{"compound": "alpha-germanium monoselenide", "system": "Na(Ge) center", "method": "DD-RSH-CAM", "shortest Na–Se separation, defect charge -1 [Å]": 2.87, "distance of the Na atom from the lattice site, charge -1 [Å]": 0.40}
{"compound": "2H-molybdenum diselenide", "system": "Na(Mo) center", "method": "hybrid DFT (HSE06)", "remark": "this charge state isn't settled", "shortest Na–Se separation, defect charge 0 [Å]": 2.67, "distance of the Na atom from the lattice site, charge 0 [Å]": 0.05, "shortest Na–Se separation, defect charge -1 [Å]": 2.67, "distance of the Na atom from the lattice site, charge -1 [Å]": 0.01, "shortest Na–Se separation, defect charge -2 [Å]": 2.66, "distance of the Na atom from the lattice site, charge -2 [Å]": 0.02}
{"compound": "sphalerite zinc(II) selenide", "system": "Na(Zn) center", "method": "DD-RSH-CAM", "remark": "this charge state isn't settled", "shortest Na–Se separation, defect charge 0 [Å]": 2.61, "distance of the Na atom from the lattice site, charge 0 [Å]": 0.17, "shortest Na–Se separation, defect charge -1 [Å]": 2.59, "distance of the Na atom from the lattice site, charge -1 [Å]": 0.02}
{"compound": "cristobalite-like germanium diselenide", "space_group": "I-42d", "system": "Na(Ge) center", "method": "r2SCAN+rVV10", "remark": "this charge state isn't settled", "shortest Na–Se separation, defect charge -3 [Å]": 2.73, "distance of the Na atom from the lattice site, charge -3 [Å]": 0.04}
{"compound": "GeAsSe", "space_group": "Pnna", "system": "interstitial Na", "method": "r2SCAN+rVV10", "remark": "this charge state isn't settled", "shortest Na–Se separation, defect charge -1 [Å]": 2.72}
{"compound": "wurtzite CdSe", "space_group": "P63mc", "system": "Na on Cd's site", "method": "hybrid DFT (HSE06)", "shortest Na–Se separation, defect charge +1 [Å]": 2.64, "distance of the Na atom from the lattice site, charge +1 [Å]": 0.72}